Q: What does B2GP-PLYP-D3(BJ)//ωB97X-D3(BJ) give for the gas-phase dissociative electron attachment e⁻ + Mo(NtBu)2H → Mo(NtBu)2⁻ + H (remark: not checked against measurements)?
A: The thermochemical onset at 0 K is 2.09 eV.

Q: What does DFT-PBEsol give for Cu diffusion along the Σ5(310)[001] STGB in fcc Au (remark: the same calculation in r2SCAN missed its lab check)?
A: The energy of the segregated solute minus that at its most stable site in bulk Au is -0.26 eV.